Computed values

According to r2SCAN, Ta5Pd in P4/mmm, #123 has a V/N of 17.5 Å³ per atom.

At the PBEsol level, AgVF6 in C2/m, #12 shows a V/N of 15.9 Å³ per atom.

At the PBEsol level, BaPdSnSi2 in I4mm, #107 shows a V/N of 21.8 Å³ per atom.

According to vdW-DF, CsKZn2P2 in P-3m1, #164 has a V/N of 28.0 Å³ per atom.

At the r2SCAN level, TlIO3 in R3m shows a V/N of 18.6 Å³ per atom.

At the HSE06 level, InAsS in P21/m, #11 (uniaxially strained by +0.8% along [100]) shows a V/N of 23.0 Å³ per atom.

According to rSCAN, Rb3ClBr2 in P-3m1, #164 has a V/N of 39.5 Å³ per atom.

According to SG4, MgPbHgSnTe4 in P2/m, #10 has a V/N of 29.1 Å³ per atom.